Computed values

crystal; case; method; remark; result
InP; substitutional boron impurity at the indium site paired with an interstitial hydrogen atom, charge 0, spin 1/2, about C3v symmetry, nucleus: B with 1 H at 1.27 Å and 3 P at 2.04 Å, part of the defect, 3.21 Å from the atom with the most spin; r²SCAN on HSE06 geometries; this charge is never the stable one; "¹¹B nuclear quadrupole coupling eQV_zz/h -0.90 MHz; net unpaired spin inside the atomic Voronoi polyhedron 0.139 electrons"
amorphous In-Ga oxide (In:Ga = 2:1); "O atom (bonded to 2 In and 1 Ga; to 3 In and 1 Ga without the defect; 3.40 Å from the defect) at an O vacancy (charge 0; the missing O was bonded to 4 In; nearest metals In at 1.6 Å, In at 2.2 Å, In at 2.2 Å, In at 2.6 Å and In at 3.6 Å)"; HSE06 on r²SCAN geometries; "such values missed their lab check; a learned potential made the glass"; NQCC C_Q for ¹⁷O 3.99 MHz
Ge_2O≡Ge• dangling bond with added SH, near the HfO₂/Ge(001) interface; in the germanium layer, 0.3 Å away from interface 2 with HfO₂, bottom (001) face; HSE06 hybrid DFT; "one site in one model; a lower structure may be missing; the passivant also bonds to other atoms; a nearby site is lower; a lower state of another sort isn't counted; this method missed its lab check"; thermodynamic charge-state transition energy (+2/0) from the top of the germanium valence band 0.12 eV
dimerized Si₀.₅Ge₀.₅(100)-(2×1) with all dimer atoms singly capped by chlorine; "etch step (*Ge)(*Si)GeCl2 → the surface without it + GeCl2(g) (GeCl2 leaving; once the site has reacted with 1 HCl), at the Ge that starts bonded to Cl at 2.17, Cl at 2.18, Si at 2.41 and Ge at 2.45 Å, whose 2.41 Å bond breaks, whose 2.45 Å bond breaks, 1.22 nm² cell"; HSE06-D3(BJ)//r²SCAN+rVV10; "includes the strain of a crowded layer; its k-points omit Γ, so the gap may be too wide; one random arrangement of the alloy"; "calculated HOMO–LUMO gap of the thin slab before the step, including surface states 1.94 eV; energy of the highest occupied state of the initial slab, referenced to vacuum -6.61 eV; lowest unoccupied orbital energy of the initial slab on the absolute vacuum scale -4.67 eV; calculated band gap E_g of the thin slab after reaction (surface states included, any gas-phase product removed) 1.03 eV; top of the slab's occupied states relative to vacuum at the end of the step, with any evolved gas removed -6.59 eV; lowest unoccupied orbital energy ε_LUMO of the slab relative to E_vac (post-step, any volatile product removed) -5.56 eV"
gas-phase dissociative electron attachment e⁻ + Ta(CH2SiMe3)Cl4 → TaCl4 + CH2SiMe3⁻; -; B2GP-PLYP-D3(BJ)//ωB97X-D3(BJ); not checked against measurements; E_th (thermochemical, 0 K) 1.98 eV
α-In₂Se₃-type GaInSe₂Te monolayer, atomic planes Se/Ga/Te/In/Se from bottom to top; top-tetrahedral reversed form strained to the lattice of the bottom-tetrahedral polar form; r²SCAN+rVV10; not checked against measurements; "Ga-Se bond length (6-coordinated Ga) 2.60 Å; Ga-Te bond length (6-coordinated Ga) 2.89 Å; In-Se bond length (4-coordinated In) 2.64 Å; In-Te bond length (4-coordinated In) 2.72 Å"
isolated Pt adatom on the bare ZrN(100) surface; -; rev-vdW-DF2; "the same calculation in r2SCAN+rVV10 missed its lab check on barriers; the program warned about an electronic state"; ΔE_hop, easy direction 0.210 eV
hydroxylated (0001) surface of α-Al₂O₃ at a bridging OH coverage of 15.3 nm⁻²; "band of the antisymmetric Mo-F stretch of F bonded to Mo (mixed with the Mo-O stretch of OH bonded to Mo; the higher in wavenumber of 2 such; one mode per cell) at the reacting site after the step O-MoF5* + H2O → O-MoF4(OH)* + HF (earlier: MoF6 binds at O-H and loses F as HF), A_cell = 1.4 nm²"; DFT (PBEsol); "such values missed their lab check in r2SCAN+rVV10; the product may have lower forms; less sure, as it couples to atoms that were held"; harmonic normal-mode frequency 669 1/cm